First-principles data

Task: estimate the rVV10 result for a freestanding sheet of ordered Ba0.5Sr0.5HfSe6 (remark: doubtful: it includes the strain energy of another functional's geometry).
Answer: mixing energy relative to isostructural SrHfSe6 and BaHfSe6 sheets 6.023 meV atom⁻¹